Calculated properties

Task: estimate the PBEsol+SOC result for HfVO₄ [P4/nmm, no. 129].
Answer: DOS near E_F (about ±0.4 eV) 0.368 states/eV per atom, largest local spin magnetic moment μ_spin 1.102 μ_B and maximum absolute site-resolved orbital moment m_orb 0.022 μ_B